Calculated properties

HSE06 on r2SCAN geometries predicts that a Ga atom (bonded to 5 O; 2.33 Å from the defect) at an O vacancy (charge 0; the missing O was bonded to 4 Ga; nearest metals Ga at 1.5 Å, Ga at 2.0 Å, Ga at 2.3 Å, Ga at 2.4 Å and Ga at 3.3 Å) in amorphous In-Ga oxide (In:Ga = 1:5) (remark: such values missed their lab check; a learned potential made the glass) has a ⁷¹Ga quadrupole coupling constant (C_Q) of -15.0 MHz.

LAK on r2SCAN geometries gives a Ga atom (bonded to 4 O; 3.39 Å from the defect) at an O vacancy (charge +2; the missing O was bonded to 2 In and 1 Ga; nearest metals Ga at 2.1 Å, In at 2.2 Å, In at 2.4 Å, Ga at 2.9 Å and Ga at 3.4 Å) in amorphous oxide of In and Ga in the atomic ratio 1:2 (remark: such values missed their lab check; a learned potential made the glass) a ⁷¹Ga quadrupole coupling constant (C_Q) of 20.6 MHz.

DFT-r2SCAN predicts that a Ga atom (bonded to 4 O at 1.82 to 1.88 Å) in amorphous In-Ga-Zn oxide (In:Ga:Zn = 1:1:2) (defect-free, quenched sample 7) (remark: such values missed their lab check; a learned potential made the glass) has a ⁷¹Ga quadrupole coupling constant (C_Q) of 18.0 MHz and a quadrupolar asymmetry parameter ηQ of 0.33.

HSE06 on r2SCAN geometries predicts that a Ga atom (bonded to 5 O; 3.72 Å from the defect) at an O vacancy holding one H (charge +1; as H on metal; the missing O was bonded to 1 In, 1 Ga and 1 Zn; nearest metals Ga at 1.9 Å, In at 2.2 Å, Zn at 2.2 Å, Ga at 3.4 Å and Ga at 3.6 Å) in a-InGaZnO (In:Ga:Zn = 1:4:1) (remark: such values missed their lab check; a learned potential made the glass) has a ⁷¹Ga quadrupole coupling constant (C_Q) of -8.2 MHz.

DFT-r2SCAN predicts that a Ga atom (bonded to 4 O at 1.77 to 1.87 Å) in amorphous Ga2O3 (a-Ga2O3) (quenched structure 8, no defects) (remark: such values missed their lab check; a learned potential made the glass) has a ⁷¹Ga quadrupole coupling constant (C_Q) of 22.0 MHz and a quadrupolar asymmetry parameter ηQ of 0.50.

HSE06 on r2SCAN geometries gives a Ga atom (bonded to 5 O at 1.84 to 2.00 Å) in amorphous Ga-Zn oxide (Ga:Zn = 2:1) (defect-free, quenched sample 4) (remark: such values missed their lab check; a learned potential made the glass) a ⁷¹Ga quadrupole coupling constant (C_Q) of 5.1 MHz.

DFT-r2SCAN gives a Ga atom (neighbours O at 1.80, 1.84, 1.87 and 1.94 Å; nearest metal Ga at 2.80 Å; 3.7 Å from the defect) at interstitial H (charge +1; as a hydroxyl; nearest metals Ga at 2.5 Å, In at 2.7 Å, In at 2.8 Å, Ga at 3.1 Å and In at 3.1 Å) in amorphous oxide of In and Ga in the atomic ratio 2:1 (remark: such values missed their lab check; a learned potential made the glass; includes a lasting rearrangement of the glass) a ⁷¹Ga quadrupole coupling constant (C_Q) of 17.8 MHz and a quadrupolar asymmetry parameter ηQ of 0.76.

LAK on r2SCAN geometries gives a Ga atom (bonded to 4 O; 3.26 Å from the defect) at interstitial H (charge -1; as a hydroxyl; nearest metals Ga at 2.3 Å, Ga at 2.4 Å, Ga at 2.6 Å, Zn at 2.7 Å and Ga at 3.1 Å) in amorphous Ga-Zn oxide (Ga:Zn = 5:1) (remark: such values missed their lab check; a learned potential made the glass; metals trap two of the electrons) a ⁷¹Ga quadrupole coupling constant (C_Q) of 20.3 MHz.

DFT-r2SCAN gives a Ga atom (bonded to 6 O; 2.95 Å from the defect) at interstitial H (charge -1; as H on metal; nearest metals Ga at 1.6 Å, Zn at 2.1 Å, Ga at 2.9 Å, Zn at 3.0 Å and Zn at 3.3 Å) in amorphous Ga-Zn oxide (Ga:Zn = 1:1) (remark: such values missed their lab check; a learned potential made the glass; usually not the lowest form at this charge) a ⁷¹Ga quadrupole coupling constant (C_Q) of 13.5 MHz and a quadrupolar asymmetry parameter ηQ of 0.46.

LAK on r2SCAN geometries predicts that a Ga atom (bonded to 4 O; 2.94 Å from the defect) at an O vacancy (charge +2; the missing O was bonded to 4 Zn; nearest metals Zn at 1.9 Å, Zn at 2.0 Å, Zn at 2.3 Å, Zn at 2.4 Å and Ga at 2.9 Å) in amorphous oxide of Ga and Zn in the atomic ratio 1:5 (remark: such values missed their lab check; a learned potential made the glass) has a ⁷¹Ga quadrupole coupling constant (C_Q) of 17.5 MHz.

HSE06 on r2SCAN geometries gives a Ga atom (bonded to 4 O; 2.74 Å from the defect) at interstitial H (charge -1; as H on metal; nearest metals In at 1.8 Å, Zn at 1.9 Å, Ga at 2.7 Å, Zn at 2.8 Å and In at 3.6 Å) in amorphous In-Ga-Zn oxide (In:Ga:Zn = 2:1:2) (remark: such values missed their lab check; a learned potential made the glass; usually not the lowest form at this charge; includes a lasting rearrangement of the glass) a ⁷¹Ga quadrupole coupling constant (C_Q) of 23.8 MHz.

HSE06 on r2SCAN geometries gives a Ga atom (bonded to 5 O; 2.66 Å from the defect) at interstitial H (charge -1; as a hydroxyl; nearest metals Ga at 2.6 Å, Ga at 2.7 Å, In at 2.7 Å, In at 2.8 Å and In at 3.2 Å) in a-InGaZnO (In:Ga:Zn = 3:1:1) (remark: such values missed their lab check; a learned potential made the glass; metals trap two of the electrons, and in HSE06 such forms are almost never as stable as charge +1) a ⁷¹Ga quadrupole coupling constant (C_Q) of -17.8 MHz.

HSE06 on r2SCAN geometries predicts that a Ga atom (bonded to 4 O; 2.47 Å from the defect) at an O vacancy holding two H (charge +2; as one H on metal and a hydroxyl; the missing O was bonded to 1 In and 2 Ga; nearest metals Ga at 1.8 Å, In at 2.2 Å, Ga at 2.5 Å, Ga at 3.4 Å and Ga at 3.8 Å) in a-InGaZnO (In:Ga:Zn = 2:3:1) (remark: such values missed their lab check; a learned potential made the glass) has a ⁷¹Ga quadrupole coupling constant (C_Q) of 25.3 MHz.

HSE06 on r2SCAN geometries predicts that a Ga atom (bonded to 4 O; 3.24 Å from the defect) at an O vacancy (charge +2; the missing O was bonded to 2 Ga and 1 Zn; nearest metals Ga at 2.0 Å, Zn at 2.5 Å, Zn at 3.1 Å, Ga at 3.2 Å and Zn at 3.4 Å) in a-InGaZnO (In:Ga:Zn = 1:3:6) (remark: such values missed their lab check; a learned potential made the glass; includes a lasting rearrangement of the glass) has a ⁷¹Ga quadrupole coupling constant (C_Q) of 18.3 MHz.

DFT-r2SCAN gives a Ga atom (bonded to 4 O; 3.90 Å from the defect) at an O vacancy holding one H (charge -1; as H on metal; the missing O was bonded to 1 In and 2 Ga; nearest metals Ga at 1.9 Å, Ga at 1.9 Å, Zn at 3.0 Å, Ga at 3.1 Å and Ga at 3.2 Å) in a-InGaZnO (In:Ga:Zn = 1:2:1) (remark: such values missed their lab check; a learned potential made the glass; it may ionize in a larger cell; metals trap two of the electrons, and in HSE06 such forms are almost never as stable as charge +1; includes a lasting rearrangement of the glass) a ⁷¹Ga quadrupole coupling constant (C_Q) of 11.5 MHz and a quadrupolar asymmetry parameter ηQ of 0.58.

HSE06 on r2SCAN geometries predicts that a Ga atom (bonded to 4 O at 1.83 to 1.88 Å) (the higher in coupling of 2 such) in a-InGaZnO (In:Ga:Zn = 3:2:1) (quenched structure 3, no defects) (remark: such values missed their lab check; a learned potential made the glass; the sign means little, as η is near 1) has a ⁷¹Ga quadrupole coupling constant (C_Q) of -19.1 MHz.

DFT-r2SCAN predicts that a Ga atom (bonded to 4 O; to 5 O without the defect; 2.31 Å from the defect) at an O vacancy holding one H (charge +1; as H on metal; the missing O was bonded to 3 Ga; nearest metals Ga at 1.7 Å, Ga at 2.0 Å, Ga at 2.3 Å, Ga at 3.3 Å and In at 3.5 Å) in amorphous oxide of In and Ga in the atomic ratio 1:1 (remark: such values missed their lab check; a learned potential made the glass) has a ⁷¹Ga quadrupole coupling constant (C_Q) of -14.3 MHz and a quadrupolar asymmetry parameter ηQ of 0.79.